Calculated properties

VPd3, film, in (111) orientation,, thickness ≈ 11 Å, Pt substituted for the outermost Pd
functional: rMS-RPBEl
E_vac − EF: 5.11 eV

(001)-oriented ScHfAg surface (space group Pnma, #62), 12.0 Å slab
functional: LDA
E_vac − EF: 3.23 eV

La2PtSn2 (space group C2/m), (010) surface, 4.6 Å film
functional: PBEsol
E_vac − EF: 2.93 eV

Sr5Mg, film, in (10-10) orientation,, ~12 Å thick ({11-20} of the parent hexagonal lattice), outermost Sr replaced by Ba
functional: HSEsol
E_vac − EF: 2.40 eV

(100)-oriented MgLaAgSi2 surface (space group I-4m2, #119), 4.2 Å slab
functional: LDA
E_vac − EF: 3.37 eV

Bi3InSb2Te9, substitutional hafnium impurity at the antimony site (site 2 of 2) in a sheet, 1/4 substitution
functional: r²SCAN
remark: doubtful
E_vac − EF: 4.58 eV

Ti2TaMn3 (space group P4/mmm), (101) surface, 11.3 Å film
functional: r²SCAN
remark: doubtful
E_vac − EF: 3.78 eV

Hf4NbC2N3 (space group Cm), (010) surface, 6.8 Å film
functional: HSE06
E_vac − EF: 2.50 eV

PdAuSn6Sb2, film, in (100) orientation,, ≈12-Å-thick layer with the outermost Sn substituted by Pb, indices in the ordered crystal's lattice basis
functional: r²SCAN
E_vac − EF: 3.74 eV

(110)-oriented Ti2NbRh3 surface (space group P4/mmm, #123), 6.2 Å slab
functional: HSEsol+SOC
E_vac − EF: 4.28 eV

(11-20)-oriented LaAlSi2 surface (space group P-3m1, #164), 4.2 Å slab
functional: BEEF-vdW
E_vac − EF: 3.99 eV

(110)-oriented Zr2ZnIn surface (space group P4/mmm, #123), 8.6 Å slab
functional: r2SCAN+D3(BJ)
E_vac − EF: 3.85 eV

(10-10)-oriented PtAs surface (space group P63/mmc, #194), 6.7 Å slab
functional: HISS
E_vac − EF: 5.22 eV

NiAs-type CoS (space group P63/mmc), (10-10) surface, 5.7 Å film
functional: HSE06
E_vac − EF: 5.57 eV
measured: CoS (P63/mmc): work function = 4.21 eV (powder, UPS)

(100)-oriented MoNi2Si2 surface (space group P4/mbm, #127), 10.1 Å slab
functional: PBEsol
E_vac − EF: 5.21 eV

(11-20)-oriented Sc4InGeC2 surface (space group P-6m2, #187), 6.6 Å slab
functional: PBEsol
E_vac − EF: 2.73 eV

(001)-oriented Ti5WRu6 surface (space group Immm, #71), 6.5 Å slab
functional: LDA
E_vac − EF: 4.42 eV

tantalum disulfide, nanosheet
functional: LDA
E_vac − EF: 5.38 eV

NbRhAl2, film, in (110) orientation,, ≈8-Å-thick layer with the outermost Al substituted by Ru, indices in the ordered crystal's lattice basis
functional: MS-B86bl
E_vac − EF: 4.62 eV

Hf6AgSb2, film, in (10-10) orientation,, thickness t ≈ 13 Å (ordered-cell indices)
functional: r²SCAN
E_vac − EF: 4.04 eV

RuCuAl3 (space group I4mm), (110) surface, 8.8 Å film
functional: PBEsol
E_vac − EF: 4.52 eV

YNbSi (space group P4/nmm), (001) surface, 15.4 Å film
functional: HSE06
E_vac − EF: 2.39 eV

Sn3CuO4, sheet
functional: HSE06
remark: doubtful
E_vac − EF: 4.82 eV

Pd6Sn2Si, film, in (10-10) orientation,, ≈12-Å-thick layer with the outermost Pd substituted by Pt, indices in the ordered crystal's lattice basis
functional: PBEsol
E_vac − EF: 4.82 eV